DFT results

r²SCAN on HSE06 geometries run on HfSiO4 (I41/amd), Ti on Hf's site next to a vacancy of Hf, charge -1, spin 1/2, about C1 symmetry, nucleus: Si with 4 O at 1.63 Å, 3.41 Å from the atom with the most spin (remark: this charge is never the stable one; the isotropic part lacks core polarization) finished: isotropic ²⁹Si hyperfine coupling a = 1.77 MHz, axial ²⁹Si hyperfine coupling b (A∥ = a + 2b) = -0.36 MHz
r²SCAN + T-matrix and Boltzmann transport run on zinc-blende GaAs (F-43m), interstitial Mn, charge +2, 5 unpaired electrons, no free-carrier scattering, 1e20 defects/cm³ (remark: this method missed its lab check on dopants that give free carriers; the defect's scattering is probably a little low; leaves out scattering by the defect's spin or reorientation) finished: lattice thermal conductivity at 200 K = 43.5 W/(m K), lattice thermal conductivity at 400 K = 23.2 W/(m K), lattice thermal conductivity at 600 K = 15.7 W/(m K)
PBEsol on HSE06 geometries run on bixbyite In2O3 (Ia-3, cubic), nitrogen at the oxygen position adjacent to magnesium at the indium position, charge +2, spin 1, on the In site with 6 O at a mean 2.19 Å, about C1 symmetry, nucleus: In with 5 O at 2.10 to 2.17 Å, 3.47 Å from the atom with the most spin (remark: the isotropic part lacks core polarization) finished: isotropic ¹¹⁵In hyperfine coupling a = 17.6 MHz, axial ¹¹⁵In hyperfine coupling b (A∥ = a + 2b) = 2.48 MHz
r2SCAN meta-GGA run on ZnSe (F-43m, cubic), Na_Zn at the Zn core of the 30° Shockley partial dislocation, Burgers vector 1/6⟨112⟩, line along ⟨110⟩, glide plane (111), core structure: glide set, unreconstructed, one defect per 16.0 Å of line finished: distance from Na to its nearest atom (at the core, charge -1) = 2.68 Å, Löwdin charge of Na (at the core, charge -1) = 0.62 e, distance of its best site from the core's centre (charge -1) = 0.3 Å, excess Voronoi volume of its best site in the clean core (charge -1) = 14.5 %